DFT results

formula	case	functional	remark	adsorption energy (negative if bound) [eV]
SiH3(NMe2) adsorbed on amorphous HfO2 with 6.7 OH per nm²	associative (non-dissociative) adsorption at 0.84 nm⁻²	r2SCAN+rVV10	not checked against measurements; one small patch, and a learned potential made the glass	-1.05